Relaxed structures from a DFT study of a free-standing 1.05 nm thick (001) film of Ni2Si (Pnma); 18 atomic layers, both faces Ni-terminated and cut 0.64 Å above the next Si layer

They can include metastable forms, forms that only their symmetry keeps from distorting, and reference structures, such as a clean host or a free molecule. Many lattices were held, and may come from another functional.

A film (12 Ni and 6 Si atoms), relaxed in PBEsol:
18
Lattice="3.6987 0 0 0 4.9354 0 0 0 24.9" pbc="T T F"
Ni 0.925 0.275 7.669
Si 2.774 4.011 8.125
Ni 2.774 1.708 8.526
Ni 0.925 3.291 9.315
Si 0.925 1.059 9.75
Ni 2.774 4.711 10.432
Ni 2.774 2.255 10.999
Si 0.925 3.511 11.63
Ni 0.925 0.854 12.02
Ni 2.774 4.082 12.88
Si 2.774 1.424 13.27
Ni 0.925 2.68 13.901
Ni 0.925 0.224 14.468
Si 2.774 3.876 15.15
Ni 2.774 1.645 15.585
Ni 0.925 3.227 16.374
Si 0.925 0.925 16.775
Ni 2.774 4.66 17.231

A film (12 Ni and 6 Si atoms), relaxed in r2SCAN:
18
Lattice="3.6987 0 0 0 4.9354 0 0 0 24.9" pbc="T T F"
Ni 0.925 0.265 7.669
Si 2.774 4.003 8.116
Ni 2.774 1.71 8.527
Ni 0.925 3.294 9.317
Si 0.925 1.064 9.748
Ni 2.774 4.714 10.422
Ni 2.774 2.259 11.006
Si 0.925 3.516 11.628
Ni 0.925 0.851 12.019
Ni 2.774 4.084 12.881
Si 2.774 1.419 13.272
Ni 0.925 2.676 13.894
Ni 0.925 0.222 14.478
Si 2.774 3.871 15.152
Ni 2.774 1.641 15.583
Ni 0.925 3.225 16.373
Si 0.925 0.932 16.784
Ni 2.774 4.671 17.231
